Computed values

[r²SCAN] Mg7In12Ga (space group R-3, #148): resistivity times mean free path along worst axis = 15.1 ×10⁻¹⁶ Ω m²
[r²SCAN] La3RhAl (space group C2/m, #12): elastic constant (C11) = 62.0 GPa, elastic constant (C12) = 18.8 GPa, elastic constant (C13) = 36.0 GPa, elastic constant (C22) = 87.8 GPa, elastic constant (C23) = 34.4 GPa, elastic constant (C33) = 58.0 GPa
[r2SCAN+rVV10] C17H18N2O2 (space group P-1, #2): electron mass (at 9° from a) = 0.80 m_e, electron mass (at 15° from c) = 4.2 m_e, electron mass (normal to the ac plane) = 11 m_e
[r²SCAN] YTiTaIr2 (space group I-4m2, #119) (remark: metallic, and in good metals electrons carry most of the heat): bulk over shear modulus = 3.20, longitudinal sound speed = 4.54 km/s, transverse sound speed = 2.13 km/s, mean sound speed = 2.40 km/s, Debye temperature = 264 K, minimum lattice thermal conductivity = 0.67 W/(m K)
[r2SCAN+U] SrInMoF6 (space group P-31c, #163): mean spins with what they induce (Mo) = 3 μB
[r²SCAN] La2Ir4Ge3P (space group P-4m2, #115): plasma frequency = 3.30 eV, rms Fermi velocity = 4.62 ×10⁵ m/s, resistivity times mean free path = 21.6 ×10⁻¹⁶ Ω m², lowest plasma frequency = 1.66 eV, highest plasma frequency = 3.87 eV, resistivity times mean free path along best axis = 15.8 ×10⁻¹⁶ Ω m²
[HSE] C8H12BClN4Se2Zn (space group P-1, #2): calculated least direct gap = 4.39 eV, calculated band gap with spin-orbit coupling = 4.26 eV
[r2SCAN+rVV10] C8H12CuN4O6V2 (space group P21/c): electron mass (at 20° from the normal to the bc plane) = 6.2 m_e, electron mass (along b) = 25 m_e
[r2SCAN+rVV10 shifted to the HSE06 gap] Cs2GaBr5 (space group I4mm): onset of direct absorption at 1 per μm = 3.87 eV, calculated onset above band gap = 0.37 eV, onset of direct absorption at 10 per μm = 4.54 eV, direct absorption at 589 nm = 0.00 per μm, efficiency of an ideal solar cell 0.5 μm thick by direct absorption = 0.1 %
[HSE] FePtCl6·6H2O (space group P-1): calculated least direct gap = 1.58 eV, calculated band gap with spin-orbit coupling = 1.62 eV
[r2SCAN+rVV10 shifted to the HSE06 gap] K3Ac2ScS6 (space group C2/m, #12): refractive index at 589 nm (perpendicular to the ab plane) = 2.14, refractive index at 589 nm (along b) = 2.27, refractive index at 589 nm (along a) = 2.28
[r²SCAN] La3Pt7B2 (space group R-3m, #166): unscreened plasma energy of free electrons = 3.30 eV, least unscreened plasma energy over polarisations = 2.88 eV, lowest plasmon = 12.61 eV, plasmonic quality −ε1/ε2 at 633 nm = 0.09, sunlight absorbed by an opaque piece = 44 %, daylight through a 10 nm film = 25 %